Computed values

Formula, Space group, Theory, Result
Si7O13, P21, r2SCAN, magnetic moment 0.00 μB/atom
AgO, P42/mmc, "r2SCAN, for the best-conducting or the mean polarisation", Epl of the lowest plasmon mode (best-conducting or average polarization) 1.63 eV